DFT results

formula	symmetry	case	method	remark	result
Co$_2$VSi$_2$	No. 139	-	HSE06 hybrid DFT	doubtful: the cells may be in different spin or electronic states, so their differences needn't come from the stated change	volume 11.9 Å^3/atom
SnGe$_4$	No. 88	-	r2SCAN meta-GGA	-	unit-cell edge length a 9.251 angstrom; c-axis lattice parameter 5.866 angstrom
FePdP(100) slab	No. 129	7.2 Å thick film	PBEsol+DMFT	-	highest long-lived on-site d-electron moment in the paramagnetic (PM) phase 1.709 μB; largest equal-time local magnetic moment of any d shell 2.273 μB; quasiparticle mass enhancement factor m*/m$_b$ 2.870
Zr$_2$AlSi$_2$(010) slab	No. 15	5.2 Å thick film	r2SCAN+SOC	-	density of states N(E) averaged over approximately E$_F$ ± 0.2 eV 0.500 states/eV per atom
YSi$_3$	No. 139	Ti$_{Y}$ center (site 2 of 2), with 25% titanium	HSE06 hybrid DFT	-	density of states N(E) averaged over approximately E$_F$ ± 0.4 eV 0.367 states/eV per atom
RuCo$_6$(10-11) slab	No. 148	12.4 Å thick film	r2SCAN meta-GGA	-	net magnetization 1.82 Bohr magnetons per atom
perovskite SrIrO3	Pnma	(001) surface, 11.0 Å film	r2SCAN meta-GGA	-	surface energy 1.20 J m-2
ScIn	No. 123	neutral V$_{In}$ center, supercell of 32 atoms, under scandium-rich conditions	PET-OMat-S (machine-learned potential)	-	formation enthalpy 0.98 eV